Simulation summary

| Compound | Space group | Case | Functional | Remark | Result |
|---|---|---|---|---|---|
| AuZn | No. 194 | neutral gold monovacancy (V_Au), 32-site supercell | WC | doubtful: the k-mesh, or the interpolation on it, may be too coarse | density of states within about 0.4 eV of the Fermi energy 0.263 states/eV per atom |
| MgZn2O3(010) surface | No. 44 | film thickness 19.6 Å | GGA-PBE | - | mean nearest-neighbor separation 1.968 Å; distance between the top and bottom atomic planes of the slab 17.88 Å; shortest interatomic distance d_min 1.872 Å |
| IrCu2 | No. 164 | neutral hydrogen in an interstitial position (H_i), Cu-rich limit, 27-atom supercell under -1.5% (0001) biaxial strain ({111} of the parent cubic lattice) | SevenNet-0 (machine-learned potential) | - | formation enthalpy 0.46 eV |
| Hf3InN4 | Pm-3m | Sn substituting for In, 1 in 4 | WC | - | density of states within about 0.4 eV of the Fermi energy 0.283 states/eV per atom |
| Pd4Co2Si3 | Amm2 | (010) surface, 10.3 Å film | GGA-PBE | doubtful: it includes the strain energy of another functional's geometry | surface energy per unit area 2.00 J m-2 |
| Ag2CuIn(100) surface | No. 119 | film thickness 6.1 Å | GGA-PBEsol | - | vacuum work function 4.30 eV |
| BiSbTe3 | No. 12 | nanosheet, 1L | PBE+D3(BJ) | - | formation energy per atom -0.09 eV/atom |
| SnTe (tin(II) telluride) | No. 166 | nanosheet, 1L | rev-vdW-DF2 | - | mean nearest-neighbor separation 2.951 Å; distance between the outermost atomic planes 5.430 Å; lattice constant a 4.298 Å |
| TaNbC2 | P4/mmm | neutral Nb-on-Ta antisite, 32-atom cell | optB88-vdW | - | density of states within about 0.4 eV of the Fermi energy 0.340 states/eV per atom |
| GeSi2N4 | No. 6 | neutral silicon monovacancy (V_Si) (site 1 of 4), 28-site supercell, all Δμ = 0 relative to the elemental phases | PBE+D3 | doubtful: it includes the strain energy of another functional's geometry | formation enthalpy 11.24 eV |
| WN (tungsten mononitride) | No. 186 | neutral tungsten monovacancy (V_W), 36-atom supercell, W-rich conditions | GGA-PBEsol | - | formation enthalpy 2.31 eV |
| Ge3Si5 | No. 160 | arsenic replacing germanium (As_Ge) (site 3 of 3), 1 out of 12 | PET-MAD-S 1.6 (machine-learned potential) | - | substitution energy 0.20 eV |
| BaMg4Si3 | No. 123 | germanium replacing silicon (Ge_Si) (9-fold site), with 8.33% germanium | GGA-PBEsol | - | density of states within about 0.4 eV of the Fermi energy 0.189 states/eV per atom |
| TaPbS2 | P63/mmc | - | GGA-PBE | - | formation energy per atom -0.88 eV/atom |
| H2NiO2 | P-3m1 | sheet, 2 layers | HSE03 | - | CBM depth below vacuum 1.16 eV |
| WMoTe4 | No. 187 | antimony replacing tellurium (Sb_Te) (next to 3 Mo), 1 out of 16 | MACE-MPA-0 (machine-learned potential) | doubtful: it includes the strain energy of another functional's geometry | substitution energy 1.01 eV |
| GaTe (gallium telluride) | - | nanosheet | TPSS | - | CBM depth below vacuum 3.46 eV |
| InGa3O6 | No. 146 | - | GGA-PBE | - | formation energy per atom -1.73 eV/atom |
| TiMoN | No. 15 | sulfur replacing nitrogen (S_N), 1 out of 10 | r²SCAN | doubtful: it includes the strain energy of another functional's geometry | substitution energy 2.09 eV |
| B3NP2 | No. 44 | neutral phosphorus antisite on the boron site (P_B) (next to 2 N), 30-site supercell, all Δμ = 0 relative to the elemental phases | r²SCAN | - | formation enthalpy 2.06 eV |
| rock-salt zirconium nitride | No. 225 | - | GGA-PBE | - | density of states within about 0.4 eV of the Fermi energy 0.336 states/eV per atom |
| MgCdHg3S5 | No. 44 | silver replacing mercury (Ag_Hg) (site 3 of 3), with 6.67% silver | GGA-PBEsol | - | calculated widest gap in the density of states around EF 0.346 eV; calculated gap between the highest occupied and lowest unoccupied levels 0.000 eV |
| PtS2 (platinum disulfide) | No. 164 | nanosheet, layer count 4 | r²SCAN | - | CBM depth below vacuum 4.99 eV |
| TaWSSe3 | No. 156 | - | PBE+D3(BJ) | - | formation energy per atom -0.74 eV/atom |
| δ3-molybdenum mononitride | - | neutral molybdenum monovacancy (V_Mo) (site 2 of 2), 32-atom supercell, N-rich conditions | r²SCAN | - | formation enthalpy 0.10 eV |
| HfTiN2(110) surface | No. 123 | film thickness 4.4 Å | GGA-PBEsol | - | mean nearest-neighbor separation 2.112 Å; distance between the top and bottom atomic planes of the slab 2.317 Å; shortest interatomic distance d_min 2.094 Å |
| YTeCl(11-20) surface | No. 186 | film thickness 8.5 Å | rSCAN | - | IP 5.60 eV |
| Sc3PbC | No. 123 | nitrogen replacing carbon (N_C), doped with 25% nitrogen, biaxially strained by -1.5% in the ordered crystal's own (001) plane | GGA-PBE | - | lattice constant a 4.492 Å; c-axis length 4.560 Å; average of the 6 shortest interatomic distances from the doping site 2.249 Å; volumetric strain based on volume per atom -0.509 % |
| ZrSn2S4Se2 | No. 156 | - | HSE06@PBE | - | calculated widest gap in the density of states around EF 1.342 eV; calculated gap between the highest occupied and lowest unoccupied levels 1.342 eV |
| HfSnSe2S2 | No. 1 | - | DFT-LDA | doubtful: it includes the strain energy of another functional's geometry | formation energy per atom -0.86 eV/atom |
| ZrTiO4 (zirconium titanate) | No. 4 | (001)-oriented surface, film thickness 5.1 Å | GGA-PBE | - | IP 4.50 eV |
| TaWO4 | No. 65 | chlorine replacing oxygen (Cl_O) (next to 1 Ta and 2 W), with 12.5% chlorine | GGA-PBEsol | doubtful: the cells may differ in a second way, such as a distortion that only some of them made, so their differences needn't come from the stated change | density of states within about 0.4 eV of the Fermi energy 0.338 states/eV per atom |